Computed values

La/Ta co-doped tetragonal ZrO₂ (P42/nmc) with 6.25% La and 6.25% Ta on the cation sites, zero external stress, random alloy modelled by one Zr₂₈La₂Ta₂O₆₄ SQS by PBEsol (remark: the same calculation in r2SCAN+rVV10 missed its lab check) → average low-frequency dielectric constant at constant strain 49.8, lowest principal low-frequency permittivity at constant strain, electronic plus ionic 23.4, middle eigenvalue of the static dielectric tensor at fixed strain 57.0, largest principal static ε_r at constant strain 68.8
4H-silicon carbide (No. 186), platinum substitutional on silicon (Pt_Si), at a hexagonal (h) Si lattice site, total spin moment 2 μB in the 0 charge state and 3 μB in the -1 charge state by HSE06 (remark: the spin is unsure; such values missed their lab check) → PL band width W(0 K) for electron capture by the 0 state 0.37 eV, PL FWHM (0 K, hole capture, initial charge -1) 0.33 eV